Calculated properties

crystal, space group, case, functional, remark, result
an isolated pair of neutral Rb and Pb atoms, -, "lowest electronic state found, head-on collision, by centre-of-mass energy", scalar-relativistic CCSD(T), "not checked against measurements; lacks spin-orbit coupling, which matters here", distance of closest approach at 1 eV 2.489 angstrom; distance of closest approach at 3 eV 2.272 angstrom; distance of closest approach at 10 eV 1.923 angstrom; distance of closest approach at 30 eV 1.598 angstrom; distance of closest approach at 100 eV 1.258 angstrom
the aqueous half-reaction [Cu(SO4)2(H2O)4]²⁻ + e⁻ ⇌ [Cu(SO4)2]³⁻ + 4 H2O, -, "ligand, in any protonation state: sulfate", ωB97M-V/SMD//B3LYP-D4 with 12 explicit outer waters, the method's mean absolute error on like measurements is 0.19 V, standard reduction potential E° versus the standard hydrogen electrode -0.13 V
Ni2Si, "Pnma, No. 62", "(1 1 1) slab, outer planes as cut: Si/Si/Ni/Ni at depths of 0.0/0.2/0.8/0.9 Å, axes: 5.0 × 3.7 × 7.0 Å", rev-vdW-DF2, not checked against measurements, surface energy γ (at mid-range chemical potentials) 2.29 J m⁻²; surface energy γ (Si-poor limit) 2.36 J m⁻²; surface energy γ (Si-rich limit) 2.22 J m⁻²
anatase cell of 16 TiO2 units in which yttrium replaces 1 of the titanium atoms and fluorine replaces 1 of the oxygen atoms, -, "lowest arrangement found, stress-free, space group Pm", HSE06 on r²SCAN+rVV10 geometries, not checked against measurements, calculated band gap 3.71 eV